Calculated properties

CuSb6O16S2 (space group P-1, #2) / r2SCAN+rVV10 / absolute value of the spin moment μS at the Cu site (SOC included) 0.66 μ_B
Ir6Rh5Ni (space group Immm, #71) / DFT (r2SCAN) / theoretical energy gap including spin-orbit interaction 0.00 eV
TaHf2Sc3N6 (space group C2/m, #12) / DFT (r2SCAN) / average Bader volume of Sc 8.8 Å^3 / average Bader volume of Hf 10.7 Å^3 / average Bader volume of Ta 11.5 Å^3 / average Bader volume of N 12.6 Å^3
GaIr2Ti8 (space group C2/m, #12) / DFT (r2SCAN) / Vzz at the Ga nucleus 5.36 ×10²¹ V/m² / η of the EFG at Ga 0.06 / size of the Ga NMR quadrupolar coupling CQ 22.2 MHz / highest nuclear quadrupole resonance frequency of gallium 11.1 MHz
RuFeZrHf (space group F-43m, #216) / DFT (r2SCAN) / absolute value of the spin moment μS at the Fe site (SOC included) 1.29 μ_B
MnBa2O4 (space group Pnma, #62) / r2SCAN+U / hole effective mass along b 14 m_0 / hole effective mass along a 14 m_0
ZnTi3 (space group Pm-3m, #221) / DFT (r2SCAN) / Vzz at the Ti nucleus -0.77 ×10²¹ V/m² / η of the EFG at Ti 0.00 / size of the Ti NMR quadrupolar coupling CQ 4.59 MHz / highest nuclear quadrupole resonance frequency of titanium 0.984 MHz / Vzz at the Zn nucleus -0.24 ×10²¹ V/m² / η of the EFG at Zn 0.00
Zr6MoBi2 (space group P-62m) / DFT (r2SCAN) / rigidity modulus 43.8 GPa / Young's modulus E 116 GPa / Poisson's ratio σ 0.32 / crystallographic density Dx 8.57 g/cm3 / bulk modulus of elasticity 105 GPa / elastic anisotropy index Aᵁ 0.77
SnPb2S4 (space group Cmmm, #65) / r2SCAN shifted to the HSE06 gap + SOC / n(0) 3.07 / optical dielectric constant 9.43 / n(589 nm) 3.55 / zero-frequency electronic birefringence Δn(0) 0.145 / 589 nm birefringence 0.316 / photon energy at which the direct absorption coefficient reaches 1 μm⁻¹ 1.29 eV
PtCu2Au5 (space group Pbam) / DFT (r2SCAN) / reflectivity (450 nm) 53 % / reflectivity (550 nm) 60 % / reflectivity (633 nm) 66 % / reflectivity (650 nm) 67 %
ZrCu2TlCl8 (space group P-1, #2) / r2SCAN+rVV10 / splitting between the top valence band and the next same-spin band 0.31 eV
SnCu4Li3O8 (space group C2/m, #12) / DFT (r2SCAN) / ⟨q_Bader⟩(Li) 0.91 e / ⟨q_Bader⟩(Cu) 1.16 e / ⟨q_Bader⟩(Sn) 2.51 e / ⟨q_Bader⟩(O) -1.24 e